We ran r2SCAN on Hf<sub>3</sub>MnIr<sub>2</sub> (space group P4/mmm) and found that its a is 3.256 Å, its unit-cell parameter c is 9.494 Å, its theoretical density is 16.09 g/cm^3, its average nearest-neighbour interatomic distance is 2.770 Å and its shortest nearest-neighbor distance is 2.750 Å.
When AgCd<sub>2</sub>GaSe<sub>4</sub> (space group I-42m) is calculated with r2SCAN, the a is 6.084 Å and the unit-cell parameter c is 11.60 Å.
We ran r2SCAN on Fe7Co2PtNi4 (space group P2/m) and found that its a is 5.911 Å, its cell parameter along the b axis is 3.382 Å and its unit-cell parameter c is 8.291 Å.
When a hafnium dopant on a tantalum site (HfTa) in TaNb<sub>2</sub>Ge<sub>6</sub> (space group C222) (1 in 4) is calculated with r2SCAN, the a is 4.986 Å, the cell parameter along the b axis is 8.635 Å, the unit-cell parameter c is 6.786 Å, the average distance from the impurity site to the 10 nearest atoms is 2.825 Å and the atomic volume change ΔΩ/Ω<sub>0</sub> is 0.713 %.